DFT results

formula	symmetry	case	method	result
CaTlSbBr2Cl4	C2, no. 5	-3% [001] uniaxial strain	DFT-PBEsol	theoretical band gap Eg 2.8 eV
fcc gold	-	[001] axis strained by +3%, remaining dimensions unchanged	DFT-PBEsol	basal-plane ρλ 8.554 10⁻¹⁶ Ω m²; out-of-plane (c-axis) ρλ product 8.465 10⁻¹⁶ Ω m²; strain energy Es 7.512 meV atom⁻¹; stress along the uniaxial loading direction (positive for tension) 5.070 GPa
PdCu	C2/m, no. 12	-	PET-MAD-S 1.6 (machine-learned potential)	min. optical phonon freq. at Γ (imag. as negative) 79.18 cm-1
MgZn2F6	P-31m	at 12 GPa	DFT-r2SCAN	length of lattice vector a 4.989 Å; lattice parameter c 4.216 Å; density 4.918 g/cm³; nearest-neighbor distance averaged over all atoms 1.952 Å; minimum first-shell distance around F 1.943 Å; maximum distance from F to its first-shell neighbors 1.984 Å